r²SCAN gives the Zr-Fe-Au compound Zr₆FeAu₂ (P6̄2m, No. 189) a shear modulus of 29.9 GPa, a Young's modulus of 82.5 GPa, a Poisson ratio of 0.38, a density of 9.09 g/cm³, a hydrostatic bulk modulus of 112 GPa and a universal anisotropy index of 0.04.